Simulation summary

When mercury on the gallium site in IGZO (space group P2/m) (Ga and Zn ordered in rows, charge -1, atom: Zn with 5 O at 1.99 to 2.12 Å, 3.2 Å from the defect) is calculated with r2SCAN ΔSCF (remark: such values missed their lab check, which had only other elements), the Zn 2p core-level binding energy shift from the defect-free crystal is -0.56 eV, the Zn 2p BE shift due to initial-state effects, relative to the perfect lattice is -0.56 eV and the core-hole screening component of the zinc 2p XPS chemical shift vs. the defect-free crystal is 0.00 eV.